First-principles data

Within DFT (PBEsol), La3Co (Pnma) is found to have a shear modulus of 14 GPa and a Young's modulus E of 39 GPa.
Ti3Rh2Cd3 (P4/mmm) was studied in r2SCAN meta-GGA, where its average volume per atom equals 17.3 Å³/atom.